Simulation summary

AlCuY (10-10) (space group P-62m), Y termination above Cu by DFT-r2SCAN → E_vac − EF 3.09 eV
Pt3Ru2 (0001) (space group R-3m), Pt termination above Ru by DFT-r2SCAN → E_vac − EF 5.31 eV
GaLiGe (0001) (space group P6_3mc), Li termination above Ge by DFT-r2SCAN → E_vac − EF 3.14 eV
Rh3YC (111) (space group Pm-3m), YRh3 termination above C by DFT-r2SCAN → E_vac − EF 4.40 eV